Q: What does DFT (r2SCAN) give for Sr4TiO6 (R-3c)?
A: The net magnetic moment μ is 0.00 μB/atom.

Task: estimate the hybrid DFT (HSE06) result for ordered In₀.₅Ga₀.₅Te (#61).
Answer: calculated Eg (direct) 1.12 eV and bandgap calculated with spin–orbit coupling (SOC) 0.94 eV

Q: What does hybrid DFT (HSE06) give for Sn₂SiSe₄ (#19)?
A: The calculated Eg (direct) is 2.04 eV and the bandgap calculated with spin–orbit coupling (SOC) is 1.90 eV.

Task: estimate the DFT (r2SCAN) result for La₇O₇(O₃)(O₂)₃ (#8).
Answer: heat of formation -2.81 eV per atom

Task: estimate the DFT (r2SCAN) result for Ni₂Ir₃Ga₃ (#166).
Answer: density 14.37 g/cm^3, E_hull (compound itself excluded from the hull) 17 meV atom⁻¹, cohesion energy 5.24 eV per atom and electronic DOS g(EF) 0.33 per eV per atom

Task: estimate the r2SCAN+rVV10 result for Rh2RuS4 (C2/m).
Answer: density 6.53 g/cm^3, E_hull (compound itself excluded from the hull) 90 meV atom⁻¹, cohesion energy 4.94 eV per atom and electronic DOS g(EF) 0.50 per eV per atom

Q: What does RPBE give for a UZr₃C₄(021) slab (#65)?
A: The energy of nitrogen adsorption with the revised Perdew–Burke–Ernzerhof (RPBE) functional is -0.82 eV.

Q: What does DFT (r2SCAN) give for TlMg₇Zn₆Te₇Se₇ (#146)?
A: The density is 4.60 g/cm^3, the E_hull (compound itself excluded from the hull) is 67 meV atom⁻¹ and the cohesion energy is 2.95 eV per atom.

Task: estimate the DFT (r2SCAN) result for Y3PdSn3 (C2/m).
Answer: density 6.84 g/cm^3, E_hull (compound itself excluded from the hull) 11 meV atom⁻¹, cohesion energy 4.65 eV per atom and electronic DOS g(EF) 0.45 per eV per atom

Q: What does DFT (r2SCAN) give for zirconium tungstate (ZrW₂O₈) (#198) (remark: with most of the surface rearranged)?
A: The largest {hkl} Wulff area fraction is 39 %, the flatness of the Wulff polyhedron is 1, the elongation of the equilibrium crystal habit is 1, the sphericity of the equilibrium crystal shape is 0.95 and the 5 nm particle formation energy is -2.569 eV per atom.

Q: What does DFT (r2SCAN) give for Ba31O30(OH)Cl (I4mm)?
A: The calculated VBM–CBM gap is 2.45 eV.

Q: What does r2SCAN+rVV10 give for Tl2ZnTe2 (P42/mcm)?
A: The net magnetic moment μ is 0.00 μB/atom.

Task: estimate the DFT (r2SCAN) result for KNi20N4 (P4/mmm).
Answer: heat of formation 0.06 eV per atom

Task: estimate the DFT (r2SCAN) result for EuCuSnGe₂₄Si₃₂P₅ (#1).
Answer: B0 79 GPa

Q: What does r2SCAN+U give for schafarzikite-type MnSb₂O₄?
A: The net magnetic moment μ is 0.00 μB/atom.

Task: estimate the DFT (r2SCAN) result for BaLaW₂ON₅ (#8).
Answer: calculated Eg (direct) 1.11 eV

Q: What does DFT (r2SCAN) give for Ba₂NdBiO₆ (#14) (remark: 4f moments left out)?
A: The net magnetic moment μ is 0.00 μB/atom.

Task: estimate the DFT (r2SCAN) result for Pt₂CuB₂ (#164).
Answer: density 13.05 g/cm^3, E_hull (compound itself excluded from the hull) 136 meV atom⁻¹, cohesion energy 5.59 eV per atom and electronic DOS g(EF) 0.28 per eV per atom

Task: estimate the hybrid DFT (HSE06) result for TlIn2F7 (Cmmm).
Answer: calculated VBM–CBM gap 5.14 eV

Q: What does r2SCAN+U give for GdFe₁₅InSi₁₅O₄₈ (#1)?
A: The B0 is 96 GPa.

Task: estimate the DFT (r2SCAN) result for a Pd₃Pb₃Bi₄(001) slab (#69) (slab: large).
Answer: r2SCAN Ead(CO) -1.06 eV

Task: estimate the DFT-PBEsol result for BaNbCN (#129).
Answer: surface energy γ of the lowest-energy face in its most stable termination 0.46 J/m^2

Q: What does DFT (r2SCAN) give for LiMgCd₃InO₆ (#43)?
A: The volume per atom is 11.8 Å³ per atom.

Q: What does r2SCAN+rVV10 give for monoclinic hafnium dioxide?
A: The net magnetic moment μ is 0.00 μB/atom.